DFT results

baddeleyite-type hafnium oxide, substitutional Ag on the Hf site, net charge +1 e by r2SCAN → Hf Bader charge averaged over 3 atoms located 3.4 Å from the center of the defect 2.65 e, Q_O (Bader, single atom at r = 3.4 Å from the defect centre) -1.29 e, Hf Bader charge averaged over 2 atoms located 3.6 Å from the center of the defect 2.66 e, Q_O (Bader, single atom at r = 3.6 Å from the defect centre) -1.29 e, Q_O (Bader, single atom at r = 4.3 Å from the defect centre) -1.31 e